DFT results

Compound & Space group & System & Theory & Remark & Change of the net moment by a vacancy [μB] \\
\hline
SnGe$_2$Si & I$\bar{4}$2d, #122 & neutral missing Si atom & DFT-r2SCAN & - & 0.00 \\
Al$_2$ScN$_3$ & Immm, #71 & neutral missing N atom & DFT-r2SCAN & - & 0.00 \\
Cd$_3$Cs$_2$S$_4$ & Ccce, #68 & neutral missing Cd atom & r2SCAN+rVV10 & - & 0.00 \\
Ta$_4$Hf$_4$Ba$_7$KO$_{24}$ & P$\bar{4}$3m, #215 & neutral missing O atom & DFT-r2SCAN & - & 0.00 \\
Pd$_2$NiTc$_3$ & Pmmn, #59 & neutral missing Ni atom & DFT-r2SCAN & - & 0.00 \\
Zn$_2$Ag$_2$Sc$_3$ & Immm, #71 & neutral missing Zn atom & DFT-r2SCAN & - & 2.51 \\
AgAl15O24 & R3 & neutral O vacancy & DFT-r2SCAN & - & -2 \\
monoclinic ZrLi$_2$O$_3$ & - & neutral missing O atom & DFT-HSE06 & - & 0.00 \\
Mn2Co2NiRhSn2 & P-4m2 & neutral Co vacancy & DFT-r2SCAN & - & -2.65 \\
CdPtZr$_6$ & Pm$\bar{3}$, #200 & neutral missing Cd atom & DFT-r2SCAN & - & 0.05 \\
Dy2Ru2BeSi3 & Amm2 & neutral Dy vacancy & DFT-r2SCAN & 4f moments left out & 0.00 \\
ThPdSe$_2$ & P2$_1$/c, #14 & neutral missing Se atom & DFT-r2SCAN & - & 0.00 \\